Computed values

[r2SCAN] hexagonal ScFe₅ in P6/mmm (remark: doubtful): volume = 13.9 Å³ per atom
[PBEsol] gamma-P₃N₅, +1.2% (001) biaxial strain: static dielectric constant = 10.4; vs expt.: P3N5 (amorphous): static permittivity 4.4 (film, 298 K, plasma-deposited, independent of frequency)